Ag<sub>5</sub>Cu<sub>4</sub> [#69]
functional: PET-MAD-S 1.6 (machine-learned potential)
atomic volume: 14.7 Å³ per atom

Hf2ZrS3Se3 [P31m]
functional: HSE06+D3
atomic volume: 24.3 Å³ per atom